Computed values

vdW-DF3-opt2 run on monoclinic nickel diphosphide (remark: doubtful: it includes the strain energy of another functional's geometry) finished: energy difference ΔE vs. the pyrite-type (Pa-3) polymorph = 46.57 meV atom⁻¹